{"compound": "zinc-blende GaAs", "space_group": "F-43m", "system": "Na on Ga's site, net spin 0 μB at charge 0 and 1 μB at charge -1", "method": "HSE06", "remark": "the spin is unsure; may be a broken-symmetry spin state; from an extrapolated curve; such barriers missed their lab check, and real ones can be far lower", "classical capture barrier from the configuration-coordinate curves (hole capture at charge -1) [eV]": 0.00, "Marcus capture barrier (hole capture at charge -1) [eV]": 0.00}
{"compound": "4H-silicon carbide", "system": "O-vacancy pair (O_i–V_Si), Si(h) site, total magnetization 1 μ_B (q = +1) and 0 μ_B (q = 0)", "method": "HISS", "remark": "the same atoms are lower as another defect; the spin is unsure; may be a broken-symmetry spin state; the carrier changes its orbital on the way; from an extrapolated curve; such barriers missed their lab check, and real ones can be far lower", "classical capture barrier from the configuration-coordinate curves (electron capture at charge +1) [eV]": 0.46, "classical capture barrier from the configuration-coordinate curves (hole capture at charge 0) [eV]": 0.03}
{"compound": "monoclinic hafnium oxide", "space_group": "P2_1/c, No. 14", "system": "N-Ti pair (N_i–Ti_Hf), total magnetization (μB): 1 for q = 0, 0 for q = -1", "method": "r²SCAN", "remark": "one charge is never the lowest (negative U); such barriers missed their lab check, and real ones can be far lower", "classical capture barrier from the configuration-coordinate curves (electron capture at charge 0) [eV]": 0.36, "Marcus capture barrier (electron capture at charge 0) [eV]": 0.36}
{"compound": "sphalerite (zinc sulfide)", "system": "P at the S position, total magnetization (μB): 1 for q = 0, 0 for q = -1", "method": "HISS", "remark": "the carrier changes its orbital on the way; from an extrapolated curve; such barriers missed their lab check, and real ones can be far lower", "classical capture barrier from the configuration-coordinate curves (hole capture at charge -1) [eV]": 0.23}